DFT results

* CaZrAs2 (I41/amd), spin-orbit: if heavy: r2SCAN ω_log 14.6 meV, λ⟨ω²⟩ (r2SCAN, with any SOC correction) 65 meV²